Calculated properties

formula & space group & method & result \\
\hline
Fe3Co4 & R-3m & r2SCAN+SOC & anisotropy constant K -0.52 MJ/m³; magnetic anisotropy energy (MAE) -0.036 meV per magnetic atom; μ₀M_spin 2.35 T \\
ZrCrCo & Amm2 & DFT (r2SCAN) & mean atomic volume 14.9 Å³/atom \\
Sr2Zn7Si & P-4m2 & DFT (r2SCAN) & absorption cross section per particle volume (C$_{abs}$/V) for a small sphere immersed in water, 400 to 700 nm 20 μm²/μm³; absorption cross section per particle volume (C$_{abs}$/V) for a small sphere immersed in water, 700 to 1350 nm 5.3 μm²/μm³ \\
rhombohedral VNbMg$_{2}$O$_{6}$ & R3 & r2SCAN+U & average vanadium spin moment with its induced spin polarisation included 2 Bohr magnetons \\
tetragonal Sn$_{3}$AuSe$_{4}$ & I4/mmm & r2SCAN+rVV10 & average interband dielectric loss factor ε″ over the 800–2500 nm band 20 \\
monoclinic Pt$_{3}$Pd$_{4}$Mg$_{2}$ & C2/m & DFT (r2SCAN) & calculated E$_{g}$^SOC 0.00 eV \\
Ni2VTeSe2 & P21/m & r2SCAN+rVV10 & magnitude of the V spin magnetic moment with spin-orbit coupling 1.05 Bohr magnetons \\
orthorhombic TlO$_{2}$H & Pmn2$_{1}$ & DFT (r2SCAN) & per-atom electron population of the occupied Tl(6s) states 0.8; VBM-referenced center of mass of the occupied Tl 6s partial DOS -5.09 eV; per-atom electron population of the occupied Tl(6p) states 0.7; VBM-referenced center of mass of the occupied Tl 6p partial DOS -2.78 eV; per-atom electron population of the occupied O(2p) states 4.9; VBM-referenced center of mass of the occupied O 2p partial DOS -2.35 eV \\
monoclinic Y$_{6}$C$_{3}$SeS$_{2}$ & C2/m & DFT (r2SCAN) & heat of formation -1.49 eV atom⁻¹ \\
trigonal HfCaTeO$_{6}$ & P$\bar{3}$1c & DFT (r2SCAN) & mean Bader atomic volume of calcium 12.6 Å^3; mean Bader atomic volume of hafnium 10.2 Å^3; mean Bader atomic volume of tellurium 8.4 Å^3; mean Bader atomic volume of oxygen 15.2 Å^3 \\
orthorhombic Pt$_{6}$Ni$_{5}$W & Immm & DFT (r2SCAN) & W-5d N(E$_{F}$) per eV per W atom 0.37; Ni-3d N(E$_{F}$) per eV per Ni atom 0.87; Pt-5d N(E$_{F}$) per eV per Pt atom 0.44 \\
rhombohedral Sc$_{8}$P$_{3}$Te$_{3}$Se & R$\bar{3}$m & DFT (r2SCAN) & heat of formation -1.46 eV atom⁻¹ \\
orthorhombic CuYGeTe$_{3}$ & Pnma & r2SCAN+rVV10 & mean atomic volume 27.5 Å³/atom \\
La3NiZn3 & Imm2 & DFT (r2SCAN) & shortest Ni–Zn bond length 2.52 Å; nearest-neighbour spacing d(Zn–Zn) 2.72 Å; shortest La–Ni bond length 2.79 Å; shortest La–Zn bond length 3.11 Å \\
monoclinic C$_{10}$H$_{5}$Ag$_{2}$N$_{3}$O$_{4}$ & Cc & hybrid DFT (HSE06) & calculated E$_{gap}$ 3.25 eV \\
tetragonal Pt$_{6}$NbY & P4/mmm & DFT (r2SCAN) & heat of formation -0.89 eV atom⁻¹ \\
orthorhombic SbAsSe$_{3}$ & Pnma & r2SCAN+rVV10 & shear modulus of elasticity 16.7 GPa; Young's modulus (Y) 42.7 GPa; Poisson ratio (ν) 0.28; mass density 5.58 g cm⁻³; bulk modulus of elasticity 30.0 GPa; universal anisotropic index 1.7 \\
bcc neodymium & Im$\bar{3}$m & DFT (r2SCAN) & per-atom electron population of the occupied Nd(5d) states 2.2; neodymium 5d band centre (filled states only, Fermi level at zero) -0.96 eV \\
hexagonal Rh$_{3}$Ta$_{4}$ & P6/mmm & DFT (r2SCAN) & Ta-5d N(E$_{F}$) per eV per Ta atom 0.69; Rh-4d N(E$_{F}$) per eV per Rh atom 0.39 \\
A15 AuTa$_{3}$ & - & DFT (r2SCAN) & real part of the relative permittivity at 633 nm -1.2; imaginary permittivity ε″ at 633 nm 31 \\
hexagonal Ir$_{2}$Y & P6$_{3}$/mmc & DFT (r2SCAN) & mean Bader atomic volume of yttrium 13.9 Å^3; mean Bader atomic volume of iridium 19.8 Å^3 \\
monoclinic Sc$_{6}$P$_{2}$OS$_{3}$ & C2/m & DFT (r2SCAN) & shortest Sc–O bond length 2.26 Å; shortest Sc–P bond length 2.53 Å; shortest Sc–S bond length 2.57 Å \\
NaTlAg2Cl6 & R3 & r2SCAN+rVV10 shifted to the HSE06 gap & calculated absorption onset energy minus bandgap 0.35 eV; direct absorption edge (α = 10 μm⁻¹) 3.03 eV; α$_{direct}$ at λ = 589 nm 0.13 per μm; limiting efficiency of a 0.5-micrometre-thick solar cell based on the direct absorption spectrum 14.1 % \\
triclinic C$_{17}$H$_{17}$BrClNO$_{3}$ & P$\bar{1}$ & r2SCAN+rVV10 shifted to the HSE06 gap & zero-frequency electronic refractive index 1.75; optical permittivity ε$_{opt}$ 3.07; 589 nm refractive index 1.79; long-wavelength refractive-index anisotropy 0.050; refractive-index anisotropy at 589 nm 0.052; Abbe number 24 \\